First-principles data

Compound, Theory, Remark, Result
single-atom Pd adsorbate on free-standing penta-PdSe2 monolayer, DFT-HSE06, -, most stable charge with Fermi level in mid gap 0.00 e; highest stable charge 1 e; lowest stable charge -1 e
W-site Zr paired with a neighbouring Se vacancy in free-standing ML 2H-WSe2, dielectric-dependent range-separated hybrid r2SCAN, -, most stable charge with Fermi level in mid gap -1 e; highest stable charge 1 e; lowest stable charge -2 e
Ta on Zr's site beside an adatom of H in free-standing monolayer 1T-ZrS2, DFT-HSE06, -, most stable charge with Fermi level in mid gap 2 e; highest stable charge 2 e; lowest stable charge 0.00 e
Pd on S's site in free-standing monolayer 2H-WS2, rev-vdW-DF2, -, most stable charge with Fermi level in mid gap 0.00 e
an adatom of W on free-standing monolayer 2H-MoTe2, dielectric-dependent range-separated hybrid r2SCAN, a charge is only barely stable, most stable charge with Fermi level in mid gap 0.00 e; highest stable charge 1 e; lowest stable charge -1 e
"intralayer S_i in freestanding 1L-MoS2 (2H, biaxial strain ε = +2%)", r2SCAN+rVV10, -, most stable charge with Fermi level in mid gap 0.00 e
sulfur atom replacing selenium in a free-standing GaSe monolayer, DFT-HSE06, -, most stable charge with Fermi level in mid gap 0.00 e; only stable charge 0.00 e
freestanding 1T-SnS2 monolayer with one Cu adatom, DFT-HSE06, a charge is only barely stable, most stable charge with Fermi level in mid gap 1 e; highest stable charge 1 e; lowest stable charge -1 e